DFT results

- bare Co(0001) slab, surface Co atom (bonded to 9 Co, and to Si of the adsorbate; level with the adsorbate-free surface's top heavy atom) beside the adsorbed product of the step SiCl4 → SiCl3* + Cl*, surface concentration Γ = 1.19 nm⁻²: PBEsol ΔSCF on r2SCAN+rVV10 geometries (remark: its lab check passed, but had no case like this; its calibration, in a metal, may not carry over; the product may have lower forms; about the mean of a spin-split line) BE(Co 2p3/2) relative to the Fermi edge with single-line experimental calibration 778.36 eV